a-InGaZnO4 (low density, 4.75 g/cc), O atom (bonded to 1 In, 1 Ga and 1 Zn at 1.83 to 2.12 Å), defect-free, melt-quenched sample 1 | r2SCAN with semicore states (remark: such values missed their lab check; a learned potential made the glass; the sign means little, as η is near 1) | oxygen-17 quadrupolar coupling C_Q -5.21 MHz
Ga2O3 (amorphous), O atom (bonded to 3 Ga; 3.01 Å from the defect) at an O vacancy holding one H (charge +1; as H on metal; the missing O was bonded to 3 Ga; nearest metals Ga at 1.7 Å, Ga at 1.9 Å, Ga at 2.5 Å, Ga at 3.1 Å and Ga at 3.5 Å) | LAK on r2SCAN geometries (remark: such values missed their lab check; a learned potential made the glass) | oxygen-17 quadrupolar coupling C_Q 5.36 MHz
amorphous In-Ga-Zn oxide (In:Ga:Zn = 1:1:2), O atom (bonded to 1 In and 3 Zn at 1.92 to 2.34 Å), defect-free, quenched sample 5 | HSE06 on r2SCAN geometries (remark: such values missed their lab check; a learned potential made the glass) | oxygen-17 quadrupolar coupling C_Q 3.56 MHz
amorphous In-Ga-Zn-O (In:Ga:Zn = 4:1:1), O atom (bonded to 3 In; 3.29 Å from the defect) at interstitial H (charge -1; as a hydroxyl; nearest metals Zn at 2.3 Å, In at 2.5 Å, In at 2.6 Å, In at 2.6 Å and In at 2.8 Å) | HSE06 on r2SCAN geometries (remark: such values missed their lab check; a learned potential made the glass; it may ionize in a larger cell; metals trap two of the electrons, and in HSE06 such forms are almost never as stable as charge +1) | oxygen-17 quadrupolar coupling C_Q 4.77 MHz
amorphous In-Ga oxide (In:Ga = 1:5), O atom (bonded to 3 Ga; 3.05 Å from the defect) (the higher in coupling of 2 such) at an O vacancy (charge 0; the missing O was bonded to 3 Ga; nearest metals Ga at 1.5 Å, Ga at 1.6 Å, Ga at 2.3 Å, In at 3.1 Å and Ga at 3.4 Å) | LAK on r2SCAN geometries (remark: such values missed their lab check; a learned potential made the glass) | oxygen-17 quadrupolar coupling C_Q 7.02 MHz
amorphous In-Ga-Zn-O (In:Ga:Zn = 2:1:1), O atom (bonded to 1 In, 1 Ga and 1 Zn; 3.17 Å from the defect) at an O vacancy (charge +2; the missing O was bonded to 2 In and 2 Zn; nearest metals Zn at 2.2 Å, Zn at 2.4 Å, In at 2.5 Å, In at 2.7 Å and Ga at 2.9 Å) | HSE06 on r2SCAN geometries (remark: such values missed their lab check; a learned potential made the glass; includes a lasting rearrangement of the glass) | oxygen-17 quadrupolar coupling C_Q 6.19 MHz
amorphous In-Ga-Zn-O (In:Ga:Zn = 4:2:3), O atom (bonded to 2 In and 2 Ga; 3.22 Å from the defect) at an O vacancy (charge 0; the missing O was bonded to 2 In and 1 Ga; nearest metals Ga at 1.4 Å, In at 1.8 Å, In at 2.3 Å, Zn at 2.7 Å and Zn at 3.4 Å) | r2SCAN (remark: such values missed their lab check; a learned potential made the glass) | oxygen-17 quadrupolar coupling C_Q 4.37 MHz | EFG tensor asymmetry 0.64
amorphous In-Ga-Zn-O (In:Ga:Zn = 1:3:2), O atom (bonded to 2 Ga and 2 Zn; 3.34 Å from the defect) at an O vacancy (charge +2; the missing O was bonded to 1 In, 1 Ga and 2 Zn; nearest metals In at 2.4 Å, Zn at 2.5 Å, Zn at 2.8 Å, Ga at 3.0 Å and Ga at 3.3 Å) | HSE06 on r2SCAN geometries (remark: such values missed their lab check; a learned potential made the glass) | oxygen-17 quadrupolar coupling C_Q -3.55 MHz
non-crystalline In-Zn oxide of metal composition In:Zn = 1:3, O atom (bonded to 1 In and 3 Zn; 3.37 Å from the defect) at an O vacancy (charge +2; the missing O was bonded to 3 In and 1 Zn; nearest metals In at 2.0 Å, In at 2.2 Å, In at 2.6 Å, Zn at 2.8 Å and Zn at 2.9 Å) | r2SCAN (remark: such values missed their lab check; a learned potential made the glass; includes a lasting rearrangement of the glass; the sign means little, as η is near 1) | oxygen-17 quadrupolar coupling C_Q -3.89 MHz | EFG tensor asymmetry 0.96
amorphous In-Ga-Zn-O (In:Ga:Zn = 5:1:6), O atom (bonded to 2 In, 1 Ga and 1 Zn; 2.85 Å from the defect) at an O vacancy holding one H (charge -1; as H on metal; the missing O was bonded to 1 In and 3 Zn; nearest metals Zn at 1.6 Å, Zn at 1.8 Å, In at 2.0 Å, Zn at 2.2 Å and Zn at 3.1 Å) | HSE06 on r2SCAN geometries (remark: such values missed their lab check; a learned potential made the glass; it may ionize in a larger cell; metals trap two of the electrons, and in HSE06 such forms are almost never as stable as charge +1) | oxygen-17 quadrupolar coupling C_Q 1.76 MHz
amorphous In-Ga-Zn-O (In:Ga:Zn = 3:1:1), O atom (bonded to 2 In and 1 Ga at 1.81 to 2.17 Å), defect-free, melt-quenched sample 4 | r2SCAN with semicore states (remark: such values missed their lab check; a learned potential made the glass; the sign means little, as η is near 1) | oxygen-17 quadrupolar coupling C_Q 3.90 MHz
non-crystalline In-Ga oxide of metal composition In:Ga = 2:1, O atom (bonded to 4 In; 2.66 Å from the defect) at interstitial H (charge -1; as a hydroxyl; nearest metals In at 2.4 Å, In at 2.6 Å, In at 2.7 Å, In at 2.8 Å and Ga at 3.1 Å) | LAK on r2SCAN geometries (remark: such values missed their lab check; a learned potential made the glass; metals trap two of the electrons, and in HSE06 such forms are almost never as stable as charge +1; the sign means little, as η is near 1) | oxygen-17 quadrupolar coupling C_Q -2.53 MHz
In2O3 (amorphous), O atom (bonded to 4 In at 2.09 to 2.22 Å), defect-free, melt-quenched sample 4 | r2SCAN with semicore states (remark: such values missed their lab check; a learned potential made the glass) | oxygen-17 quadrupolar coupling C_Q 2.74 MHz
amorphous In-Ga-Zn oxide (In:Ga:Zn = 3:1:2), O atom (bonded to 2 In and 1 Zn; 3.02 Å from the defect) at an O vacancy holding two H (charge 0; as two H on metals; the missing O was bonded to 2 In and 1 Ga; nearest metals Ga at 1.8 Å, In at 2.1 Å, In at 2.4 Å, Ga at 3.4 Å and Zn at 3.5 Å) | HSE06 on r2SCAN geometries (remark: such values missed their lab check; a learned potential made the glass) | oxygen-17 quadrupolar coupling C_Q 5.57 MHz
amorphous In-Ga-Zn oxide (In:Ga:Zn = 2:2:1), O atom (bonded to 2 In and 1 Ga; 3.64 Å from the defect) at interstitial H (charge -1; as a hydroxyl; nearest metals In at 2.6 Å, In at 2.8 Å, In at 2.9 Å, Ga at 3.0 Å and In at 3.1 Å) | LAK on r2SCAN geometries (remark: such values missed their lab check; a learned potential made the glass; the structure isn't a minimum in HSE06; metals trap two of the electrons, and in HSE06 such forms are almost never as stable as charge +1; includes a lasting rearrangement of the glass) | oxygen-17 quadrupolar coupling C_Q 4.39 MHz
non-crystalline In-Ga oxide of metal composition In:Ga = 1:2, O atom (bonded to 2 In and 2 Ga at 2.05 to 2.17 Å), defect-free, melt-quenched sample 1 | r2SCAN with semicore states (remark: such values missed their lab check; a learned potential made the glass) | oxygen-17 quadrupolar coupling C_Q -2.38 MHz
amorphous In-Ga-Zn-O (In:Ga:Zn = 1:1:4), O atom (bonded to 1 In, 1 Ga and 2 Zn; 2.85 Å from the defect) (the higher in coupling of 2 such) at an O vacancy (charge 0; the missing O was bonded to 1 Ga and 2 Zn; nearest metals Ga at 1.5 Å, Zn at 1.7 Å, Zn at 1.7 Å, Zn at 3.4 Å and Zn at 3.4 Å) | r2SCAN (remark: such values missed their lab check; a learned potential made the glass) | oxygen-17 quadrupolar coupling C_Q 3.13 MHz | EFG tensor asymmetry 0.47
amorphous In-Ga-Zn-O (In:Ga:Zn = 10:1:1), O atom (bonded to 3 In; 2.90 Å from the defect) at an O vacancy (charge +2; the missing O was bonded to 3 In; nearest metals In at 2.3 Å, In at 2.5 Å, In at 3.0 Å, In at 3.2 Å and In at 3.5 Å) | HSE06 on r2SCAN geometries (remark: such values missed their lab check; a learned potential made the glass; the sign means little, as η is near 1) | oxygen-17 quadrupolar coupling C_Q 4.99 MHz
non-crystalline In-Zn oxide of metal composition In:Zn = 2:1, O atom (bonded to 2 In and 1 Zn; 3.90 Å from the defect) at interstitial H (charge -1; as a hydroxyl; nearest metals In at 2.5 Å, Zn at 2.6 Å, In at 2.7 Å, In at 2.9 Å and In at 2.9 Å) | LAK on r2SCAN geometries (remark: such values missed their lab check; a learned potential made the glass; it may ionize in a larger cell; metals trap two of the electrons, and in HSE06 such forms are almost never as stable as charge +1; includes a lasting rearrangement of the glass) | oxygen-17 quadrupolar coupling C_Q 5.10 MHz
amorphous In-Ga-Zn-O (In:Ga:Zn = 5:1:3), O atom (bonded to 1 In and 3 Zn; 3.67 Å from the defect) at an O vacancy (charge +2; the missing O was bonded to 3 In; nearest metals In at 2.3 Å, In at 2.6 Å, In at 2.6 Å, Zn at 2.9 Å and In at 2.9 Å) | r2SCAN (remark: such values missed their lab check; a learned potential made the glass) | oxygen-17 quadrupolar coupling C_Q 3.04 MHz | EFG tensor asymmetry 0.47
non-crystalline In-Ga oxide of metal composition In:Ga = 3:1, O atom (bonded to 1 In and 2 Ga; 3.42 Å from the defect) at interstitial H (charge +1; as a hydroxyl; nearest metals In at 2.7 Å, In at 2.8 Å, In at 2.8 Å, Ga at 3.0 Å and In at 3.2 Å) | LAK on r2SCAN geometries (remark: such values missed their lab check; a learned potential made the glass; includes a lasting rearrangement of the glass) | oxygen-17 quadrupolar coupling C_Q 4.35 MHz
amorphous In-Ga-Zn-O (In:Ga:Zn = 1:3:6), O atom (bonded to 1 Ga and 3 Zn; 3.04 Å from the defect) at an O vacancy holding one H (charge +1; as H on metal; the missing O was bonded to 2 Ga and 2 Zn; nearest metals Ga at 1.9 Å, Zn at 2.1 Å, Zn at 2.5 Å, Ga at 3.0 Å and Zn at 3.1 Å) | r2SCAN (remark: such values missed their lab check; a learned potential made the glass) | oxygen-17 quadrupolar coupling C_Q -2.99 MHz | EFG tensor asymmetry 0.85
non-crystalline In-Ga oxide of metal composition In:Ga = 1:1, O atom (neighbours In at 2.14 Å (which has 6 O), In at 2.17 Å (6 O), In at 2.21 Å (5 O), In at 2.22 Å (5 O); 3.46 Å from the defect) at an O vacancy holding one H (charge +1; as H on metal; the missing O was bonded to 4 In; nearest metals In at 2.2 Å, In at 2.3 Å, In at 2.4 Å, In at 2.5 Å and In at 3.7 Å) | r2SCAN (remark: such values missed their lab check; a learned potential made the glass) | oxygen-17 quadrupolar coupling C_Q -1.57 MHz | EFG tensor asymmetry 0.54
non-crystalline Ga-Zn oxide of metal composition Ga:Zn = 1:5, O atom (bonded to 1 Ga and 2 Zn at 1.83 to 1.98 Å) (the lower in coupling of 2 such), defect-free, melt-quenched sample 2 | LAK on r2SCAN geometries (remark: such values missed their lab check; a learned potential made the glass) | oxygen-17 quadrupolar coupling C_Q -4.05 MHz
amorphous In-Ga-Zn-O (In:Ga:Zn = 2:1:3), O atom (bonded to 3 In and 1 Zn at 1.98 to 2.25 Å), defect-free, melt-quenched sample 1 | LAK on r2SCAN geometries (remark: such values missed their lab check; a learned potential made the glass) | oxygen-17 quadrupolar coupling C_Q 3.01 MHz
amorphous In-Ga-Zn-O (In:Ga:Zn = 2:1:2), O atom (bonded to 2 In and 1 Ga; 3.92 Å from the defect) at interstitial H (charge -1; as H on metal; nearest metals In at 1.8 Å, Zn at 1.8 Å, In at 3.0 Å, Zn at 3.1 Å and Zn at 3.2 Å) | LAK on r2SCAN geometries (remark: such values missed their lab check; a learned potential made the glass; usually not the lowest form at this charge) | oxygen-17 quadrupolar coupling C_Q 4.91 MHz
non-crystalline Ga-Zn oxide of metal composition Ga:Zn = 1:2, O atom (bonded to 3 Ga at 1.87 to 1.96 Å), defect-free, melt-quenched sample 1 | r2SCAN with semicore states (remark: such values missed their lab check; a learned potential made the glass) | oxygen-17 quadrupolar coupling C_Q 6.04 MHz